Computed values

| formula | symmetry | system | functional | remark | result | experimental value |
|---|---|---|---|---|---|---|
| SrBaBr2 | R-3m | - | DFT-r2SCAN | - | average volume per atom 47.4 A^3/atom | - |
| Mo3RhPt2 | #123 | on the lattice of Ta3RhPt2 | HISS+SOC | - | electronic density of states near the Fermi level (within about 0.2 eV) 0.584 states/eV per atom | - |
| Ti2NbV2Fe | #12 | -3% biaxial strain in the (100) plane | DFT (LDA) | doubtful: the average over energy may be far from the value at the Fermi level itself, and can even change the other way | electronic density of states near the Fermi level (within about 0.2 eV) 0.906 states/eV per atom | - |
| Mg2PbSeS2 | #12 | - | DFT-PBEsol | - | bulk modulus K 66 GPa | - |
| KVBr6 | #216 | - | DFT (LDA) | - | shear modulus (VRH average) 3.33 GPa; modulus of elasticity (Hill average) 9.45 GPa; single-crystal elastic constant C11 21.45 GPa; single-crystal elastic constant C12 18.98 GPa; single-crystal elastic constant C44 6.29 GPa; maximum zone-centre vibrational frequency of the computational cell 215.8 cm-1 | - |
| Ca3InAsO3 | #194 | - | DFT-PBEsol | - | softest optical mode frequency at q = 0 (negative if unstable) -229.4 cm-1 | - |
| BaSrSeTe | #160 | - | SCAN | - | heat of formation -2.15 eV per atom | - |
| V4GaGe | #123 | - | MACE-MPA-0 (machine-learned potential) | - | single-crystal elastic constant C44 98.42 GPa; Poisson's ratio (Hill) 0.316; speed of sound (longitudinal, polycrystalline) 6.291 km s⁻¹; transverse wave speed c_T in a polycrystalline solid 3.263 km s⁻¹; Debye temperature derived from elastic moduli 453.1 K | - |
| MgScRuCu | #216 | - | revTPSS | - | average volume per atom 15.6 A^3/atom | - |
| MnGa2 | #191 | - | optPBE-vdW | - | heat of formation 0.16 eV per atom | - |
| KCaClBr2 | #63 | - | DFT-HSE06 | - | heat of formation -2.24 eV per atom | - |
| Zn6S3Se2Te | P3m1 | +1.5% biaxial strain in the (0001) plane, other dimensions held | DFT (LDA) | - | strain-induced change in total energy 4.988 meV atom⁻¹; half-trace of the in-plane stress tensor (compression negative) 2.413 GPa | - |
| strontium aluminum tantalate | #148 | on the lattice of Ca2AlTaO6 | DFT-r2SCAN | - | static dielectric constant ε_0 18.1 | unstrained Sr2AlTaO6 (Fm-3m): static permittivity = 12 |
| AgCuAl4 | #123 | - | r²SCAN+D3(BJ) | - | calculated energy band gap 0.00 eV | - |
| ZrSnPt6 | #225 | - | TPSS | - | electronic density of states near the Fermi level (within about 0.4 eV) 0.281 states/eV per atom | - |
| Y3Fe2Zn | #123 | - | HISS | - | net spin moment 0.92 μ_B/atom | - |
| Ag2GaAlSe4 | I-42m | - | optPBE-vdW | - | calculated energy band gap 0.17 eV | - |
| ScZrRuFe | #216 | -2.25% biaxial strain in the (001) plane | DFT-r2SCAN | - | crystallographic density D_x 7.816 g/cm³; nearest-neighbor distance averaged over all atoms 2.725 angstrom; shortest Sc nearest-neighbour distance 2.725 angstrom; distance from Sc to its farthest first-shell neighbor 2.725 angstrom; out-of-plane strain normal to (001) 1.387 % | - |
| Co2RhNi3Mg6 | #71 | -2% biaxial strain in the (001) plane | DFT-HSE06 | - | average volume per atom 13.3 A^3/atom | - |
| germylrubidium | #160 | on the lattice of CsGeH3 | PET-OMAD-S (machine-learned potential) | without LO-TO splitting | highest optical phonon frequency at Γ 1679 cm-1 | - |
| InTaSe4 | #13 | - | vdW-DF3-opt1 | - | electronic density of states near the Fermi level (within about 0.4 eV) 0.237 states/eV per atom | - |
| ZrRhAu2 | #123 | - | DFT-PBEsol | - | average volume per atom 16.8 A^3/atom | - |
| TaTi2C2N | P3m1 | - | DFT-PBEsol | - | bulk modulus K 289 GPa | - |
| WMoSSe3 | #156 | - | rVV10 | - | average volume per atom 20.6 A^3/atom | - |